First-principles data

HfZr2SnO8 in Amm2 was studied in mBJ, where its CBM effective mass equals 0.70 mₑ.

Within MACE-MPA-0 (machine-learned potential), MoB2 in P63/mmc is found to have a lowest q = 0 optical phonon frequency ν_opt (minus sign if imaginary) of 102.2 cm-1.

In2Ga5P7 in R3m (+4.5% uniaxial strain along [1-100]) was studied in r2SCAN, where its theoretical band gap equals 0.9 eV.

Within PBE, Ge5Si9 in R3m (+1.5% uniaxial strain along [0001]) is found to have an atomic volume of 22 A^3/atom.

layered perovskite SRO214 in I4/mmm was studied in PBEsol, where its average DOS within approximately ±0.2 eV of the Fermi level equals 0.479 states/eV per atom.

Within rSCAN, beta-trisilicon tetranitride is found to have a theoretical band gap of 5.0 eV. In the lab, Si3N4 (amorphous) shows a band gap of 5.0 eV (298 K).

Ti2PtNiSi4 in Pm was studied in PBE, where its shortest center-to-vertex distance in the Si coordination polyhedron equals 2.297 angstrom and its distance from Si to its farthest first-shell neighbor equals 2.900 angstrom.

InBP2 in P3m1 was studied in MACE-MPA-0 (machine-learned potential) (remark: without LO-TO splitting), where its ω_max(Γ) equals 584 cm-1.